Computed values

r2SCAN meta-GGA run on an O vacancy with added 2 H near the interface of amorphous Al2O3 on amorphous SiO2, 0.6 Å into the amorphous Al2O3 from interface 1 (remark: one site in one model; not checked against measurements) finished: energy gained by binding 2 separate interstitial H atoms from 3.6 Å into a-SiO2 (positive if bound), EF at the middle of the a-Al2O3 band gap = 1.38 eV, dissociation energy into 2 separate interstitial H atoms 3.6 Å into amorphous SiO2 (positive if bound), Fermi level at the conduction band minimum of amorphous Al2O3 = 0.93 eV